Computed values

1. Sr2Ca4TeSe2S3 [C2]: DFT-r2SCAN m<sub>h</sub>* (harmonic average over directions) 0.500 mₑ, highest phonon frequency at q = 0 for the cell used in the calculation 251.2 1/cm, E<sub>mix</sub> (ref. Sr<sub>2</sub>Ca<sub>4</sub>TeSe<sub>5</sub> and Sr<sub>2</sub>Ca<sub>4</sub>TeS<sub>5</sub>, both C2) 5.639 meV per atom
2. Ga2TeS [R3m]: PBEsol+D3(BJ) m<sub>h</sub>* (harmonic average over directions) 0.385 mₑ
3. Sc2O2ClBr [P4mm]: DFT-PBEsol (remark: doubtful) m<sub>h</sub>* (harmonic average over directions) 0.934 mₑ
4. K<sub>2</sub>Cu<sub>2</sub>SeS [C2/m, #12]: DFT-PBEsol m<sub>h</sub>* (harmonic average over directions) 0.170 mₑ, arithmetic mean of the Voigt and Reuss shear moduli 26.80 GPa, Young's modulus (Voigt–Reuss–Hill average) 66.73 GPa, highest phonon frequency at q = 0 for the cell used in the calculation 305.2 1/cm, E<sub>mix</sub> (ref. KCuSe and KCuS, both P63/mmc) 2.172 meV per atom, Voigt-Reuss-Hill Poisson ratio ν<sub>VRH</sub> 0.245
5. Rb2InBiI6 [R3]: optB88-vdW m<sub>h</sub>* (harmonic average over directions) 0.208 mₑ
6. CsBeAs [P6<sub>3</sub>/mmc, #194]: r²SCAN+rVV10 m<sub>h</sub>* (harmonic average over directions) 0.339 mₑ, ΔE relative to C2/m 103.0 meV per atom
7. Sr<sub>9</sub>P<sub>5</sub>N [Cm, #8]: DFT-PBEsol m<sub>h</sub>* (harmonic average over directions) 0.796 mₑ, highest phonon frequency at q = 0 for the cell used in the calculation 321.0 1/cm
8. SrLa<sub>2</sub>HfO<sub>6</sub> [R3, #146]: DFT-r2SCAN m<sub>h</sub>* (harmonic average over directions) 2.089 mₑ
9. Ca<sub>2</sub>ScNbO<sub>6</sub> [Fm-3m, #225]: AK13 (remark: doubtful) m<sub>h</sub>* (harmonic average over directions) 1.536 mₑ
10. ordered Cs<sub>0.5</sub>Rb<sub>0.5</sub>S [Pmc2<sub>1</sub>, #26]: DFT-r2SCAN m<sub>h</sub>* (harmonic average over directions) 1.081 mₑ
11. Mg<sub>4</sub>ZnS<sub>2</sub>Te<sub>2</sub>Se [Cm, #8]: DFT-r2SCAN m<sub>h</sub>* (harmonic average over directions) 0.658 mₑ, highest phonon frequency at q = 0 for the cell used in the calculation 358.4 1/cm, E<sub>mix</sub> (ref. Mg<sub>4</sub>ZnS<sub>2</sub>Se<sub>3</sub> and Mg<sub>4</sub>ZnS<sub>2</sub>Te<sub>3</sub>, both Imm2) -1.449 meV per atom
12. Si2STe3 [Cm]: DFT-r2SCAN m<sub>h</sub>* (harmonic average over directions) 1.371 mₑ